crystal	space group	system	observed	functional	remark	surface energy [J/m²]
(11-20) rhombohedral TiNbC2 surface	R-3m, rhombohedral	9.3-Å-thick slab	-	DFT (PBE)	doubtful: it includes the strain energy of another functional's geometry	3.43
alpha-PbF2	Pnma	(010) surface, 7.7 Å film	-	DFT (PBEsol)	-	0.25
(100) orthorhombic NbPSe surface	Immm, orthorhombic	6.9-Å-thick slab	-	DFT (PBEsol)	-	1.44
Sc4InN5	I4/m	(001) surface, 4.5 Å film	-	DFT (LDA)	doubtful: it includes the strain energy of another functional's geometry	1.37
(110) monoclinic YNbO4 surface	-	4.8-Å-thick slab	-	optB88-vdW	doubtful: it includes the strain energy of another functional's geometry	1.31
(11-20) rhombohedral Pb4GeSeTe4 surface	R3m, rhombohedral	8.8-Å-thick slab	-	MS2	doubtful: it includes the strain energy of another functional's geometry	0.29
(100) tetragonal TiGeSb surface	P4/nmm, tetragonal	3.7-Å-thick slab	-	SevenNet-0 (machine-learned potential)	-	0.84
(110) orthorhombic Li2SiO3 surface	Cmc2_1, orthorhombic	13.7-Å-thick slab	-	DFT (PBE)	doubtful: it includes the strain energy of another functional's geometry	1.50
(0001) ε-Fe surface	-	9.5-Å-thick slab	Fe (Im-3m): mean surface energy 2.1 J/m² (generally measured just below the melting point)	DFT (PBE)	doubtful	2.92
Hf2Si	I4/mcm	(101) surface, 4.0 Å film	-	PET-OMAD-S (machine-learned potential)	-	2.17
C54 TiSi2	Fddd	(001) surface, 8.5 Å film	-	PET-MAD-S 1.6 (machine-learned potential)	-	1.95
anti-CdI2-type Ti2O	P-3m1	(10-10) surface, 15.5 Å film	-	DFT (r2SCAN)	-	2.96
gamma-CuBr	F-43m	(110) surface, 7.9 Å film	-	DFT (PBEsol)	-	0.06
(001) monoclinic IrCoSi2 surface	P2_1, monoclinic	13.9-Å-thick slab	-	r2SCAN+rVV10	doubtful: it includes the strain energy of another functional's geometry	1.95
NbSi2C3	P3m1	(11-20) surface, 6.3 Å film	-	DFT (r2SCAN)	doubtful: it includes the strain energy of another functional's geometry	2.08
(100) orthorhombic TaNbO5 surface	Pmn2_1, orthorhombic	9.6-Å-thick slab	-	DFT (PBEsol)	doubtful: it includes the strain energy of another functional's geometry	0.92
(001) monoclinic YTaO4 surface	P2_1, monoclinic	16.1-Å-thick slab	-	DFT (r2SCAN)	doubtful: it includes the strain energy of another functional's geometry	1.94
(100) orthorhombic Sr2Ca2Bi2O surface	Imm2, orthorhombic	12.0-Å-thick slab	-	DFT (r2SCAN)	-	0.81
CaNi2P2	I4/mmm	(100) surface, 5.8 Å film	-	DFT (PBEsol)	-	1.38
(111) cubic Rh2P surface	Fm-3m, cubic	15.8-Å-thick slab	-	DFT (PBEsol)	-	1.83
(111) cubic Ag2O surface	Pn-3m, cubic	5.6-Å-thick slab	-	LAK	doubtful: it includes the strain energy of another functional's geometry	0.64
Ta2NbC3	Immm	(001) surface, 4.8 Å film	-	DFT (PBEsol)	-	3.97
(010) diaspore-type ScHO2 surface	-	8.1-Å-thick slab	-	MACE-MPA-0+D3(BJ) (machine-learned potential)	-	1.72
LaNbO4	I41/a	(001) surface, 8.6 Å film	-	SevenNet-0 (machine-learned potential)	-	0.63
HfZrO4	Cmmm	(100) surface, 3.5 Å film	-	MACE-MPA-0 (machine-learned potential)	-	1.60
(010) orthorhombic RbRu2Ge2 surface	Fddd, orthorhombic	5.3-Å-thick slab	-	DFT (PBE)	-	0.99
(001) tetragonal Li4NF surface	I4_1/a, tetragonal	7.4-Å-thick slab	-	PBEsol+D3	-	1.20
(001) orthorhombic MnP surface	Pnma, orthorhombic	8.8-Å-thick slab	-	DFT (PBE)	-	1.95
(100) monoclinic NbWSi4 surface	C2/m, monoclinic	12.1-Å-thick slab	-	rev-vdW-DF2	doubtful: it includes the strain energy of another functional's geometry	2.27
(11-20) trigonal MgZn3O4 surface	P3m1, trigonal	8.1-Å-thick slab	-	PET-OMat-S+D3(BJ) (machine-learned potential)	-	1.34
(110) chalcopyrite CuGaSe2 surface	-	8.0-Å-thick slab	-	DFT (r2SCAN)	doubtful: it includes the strain energy of another functional's geometry	0.43
(010) orthorhombic Ga2AlAs3 surface	Imm2, orthorhombic	6.0-Å-thick slab	-	SevenNet-l3i5 (machine-learned potential)	-	0.57